DFT results

Crystal  Space group  Method  Remark  Total magnetic moment per atom [Bohr magnetons per atom]
CoAgAs  P-62m  r²SCAN+rVV10  -  0.00
NaAuHfO<sub>3</sub>  P2<sub>1</sub>/m  r²SCAN  -  0.00
Ga<sub>2</sub>Ge  P2/m  r²SCAN  -  0.00
LaRhB  P4/nmm  r²SCAN  the magnetic order is undecided  0.18
Ba4ZnScRuMoO12  Pmmn  HSE06+D3  -  0.00
Bi<sub>2</sub>IrO<sub>5</sub>  C2/c  r²SCAN+rVV10  the magnetic order is undecided  0.00
Cr<sub>2</sub>CoGa  P4/mmm  r²SCAN  the magnetic order is undecided  0.03
Cu<sub>2</sub>O<sub>3</sub>  Fdd2  r²SCAN  -  0.00
Nb<sub>3</sub>Fe<sub>3</sub>C  Fd-3m  PBEsol  the magnetic order is undecided  0.08
Fe<sub>3</sub>Rh<sub>4</sub>In  P4/mmm  r²SCAN  -  1.67
CsPO<sub>3</sub>  P2<sub>1</sub>3  r²SCAN0  -  0.00
MgNbO3  R3c  r²SCAN  -  0.20